| Compound | System | Theory | Remark | Result |
|---|---|---|---|---|
| H-loss channel forming WF⁻ in DEA to gaseous WHF | - | B2GP-PLYP-D3(BJ)//ωB97X-D3(BJ) | not checked against measurements | thermodynamic energy threshold E_thr at 0 K 1.83 eV |
| wurtzite AlN alloyed with Y at 8.33% of the cation sites | stress-free, Al44Y4N48 SQS supercell, one configuration | r²SCAN | - | c-axis longitudinal acoustic velocity with piezoelectric stiffening 10.11 km/s |